Calculated properties

| formula | space group | theory | highest LO frequency of the IR-active modes [1/cm] |
|---|---|---|---|
| behierite (tantalum orthoborate) | - | r²SCAN | 1164 |
| HfSnSe3 | Pnma | r²SCAN and r²SCAN+rVV10 | 223 |
| Cu2ScInO4 | P-3m1, trigonal | r²SCAN | 734 |
| BiMnVO5 | P-1, triclinic | r²SCAN+U and HSE06 | 913 |